crystal & space group & system & theory & remark & enthalpy of formation [eV atom⁻¹] \\
\hline
AlGa5P4Sb2 & P3m1, trigonal & - & DFT-PBEsol & - & -0.25 \\
As2Ga3InN2 & R3m, rhombohedral & - & r2SCAN+D3(BJ) & doubtful: it includes the strain energy of another functional's geometry & -0.07 \\
IrMnRhTa & I-4m2, tetragonal & - & DFT-PBEsol & - & -0.42 \\
Ca8Co & Fm-3m, cubic & - & DFT-PBEsol & - & 0.06 \\
As4BeGeSiZn & C2, monoclinic & C2 ordering & DFT-PBEsol & - & -0.15 \\
GeS4Si & P-3m1, trigonal & - & r2SCAN+rVV10 & - & -0.52 \\
copper germanide & I4/mmm, tetragonal & - & PET-OMat-S (machine-learned potential) & - & 0.02 \\
As2In4PSb & P-4m2, tetragonal & - & DFT-r2SCAN & - & -0.32 \\
HfO8SiSn2 & Pmmn, orthorhombic & - & GAM & doubtful: it includes the strain energy of another functional's geometry & -2.00 \\
As2In3P & Pm, monoclinic & ordered Pm structure with 44% unlike-atom pairs & MS0 & doubtful: it includes the strain energy of another functional's geometry & -0.25 \\
Co2Ge6Ni3Pt & Pm, monoclinic & - & MACE-MPA-0 (machine-learned potential) & - & -0.18 \\
AuO2SeTl5 & P4/mmm, tetragonal & - & SCAN & doubtful: it includes the strain energy of another functional's geometry & -0.32 \\
AlO2SY & P4mm, tetragonal & - & WC & doubtful: it includes the strain energy of another functional's geometry & -2.92 \\
GeSiTiZr & Pmmm, orthorhombic & - & DFT-PBEsol & - & -0.57 \\
Bi2CuLiSe4 & P2/m, monoclinic & - & PET-OMat-S (machine-learned potential) & - & -0.44 \\
FeAg2 & Pnma & - & DFT-PBEsol & - & 0.28 \\
Al9NbTi2 & C2/m, monoclinic & - & DFT-PBEsol & - & -0.42 \\
MgMnNi2N & P4/mmm & - & DFT (LDA) & doubtful: it includes the strain energy of another functional's geometry & -0.31 \\
MnO3Sr2 & C2/c, monoclinic & - & DFT-PBEsol & not the ground state & -2.31 \\
calcium ferrite-type NaO4Ti2 & - & - & DFT-r2SCAN & - & -3.07 \\
Y8AsP3Sb4 & I4/mmm & - & MACE-MPA-0 (machine-learned potential) & - & -1.29 \\
As2BaHfO8 & P-3m1, trigonal & - & DFT-HSE06 & - & -2.34 \\
LiSb3O4F2 & Amm2 & - & PBEsol+D3(BJ) & doubtful: it includes the strain energy of another functional's geometry & -1.73 \\
CsGaTe2 & Ama2, orthorhombic & - & DFT-r2SCAN & - & -0.85 \\